Computed values

PBE+D3(BJ) gives ReMoTa2S4Te4 (#6) a density of 8.427 g/cm³, a mean distance to the nearest neighbour of 2.515 Å, a lattice constant a of 5.823 Å, a lattice constant b of 3.375 Å, a lattice constant c of 12.87 Å and a β of the conventional cell of 92.58 °. PBE gives a neutral Nb-on-Ti antisite in TiNbSi4 (Amm2) (30-atom cell, from the pure elements) (remark: doubtful: it includes the strain energy of another functional's geometry) a formation energy of 0.61 eV. SCAN predicts that CdMgSSe (#156) has a computed smallest direct gap of 1.804 eV. PBE+D3(BJ) gives a two-dimensional (2D) nanosheet of TiSSe (#156) (4 layers) (remark: doubtful) a work function of 5.51 eV. PBEsol predicts that ScGaO3 (R3c) has a highest zone-centre vibration of the computed cell of 643.9 cm⁻¹. PBEsol predicts that the MoNbN2 (11-20) surface (#187) (4.4 Å film) has a computed band gap of 0.00 eV. MACE-MPA-0 (machine-learned potential) predicts that AlInGa2O6 (R3) has a bulk modulus of 184 GPa. LDA predicts that an Al_Cd center (site 2 of 2) in Cd4PbSe5 (#44) (25% Al) has a computed widest gap near the Fermi level of 0.334 eV and a computed gap between filled and empty levels of 0.000 eV.